DFT results

Q: What does r2SCAN ΔSCF on r2SCAN+rVV10 geometries give for a surface Hf atom (bonded to 5 O and N, and to Cl of the adsorbate; 1.2 Å below the adsorbate-free surface's top heavy atom) beside reacted SiMe3Cl (split into C3H9Si (on N) and Cl (on Hf)) on aminated monoclinic HfO2(001) (bridging NH2: 3.8 nm⁻², bridging OH: 3.8 nm⁻²) (at a coverage of 0.95/nm²) (remark: its lab check passed, but had no case like this; the surface is metastable, as it has a lower form; other products may be lower; less sure for a transition metal in a compound)?
A: The Hf 4f7/2 BE shift from the substrate signal is -0.23 eV, the initial-state contribution to the Hf 4f7/2 core-level shift relative to the substrate peak is -0.34 eV and the screening component of the substrate-referenced hafnium 4f7/2 binding-energy shift is 0.11 eV.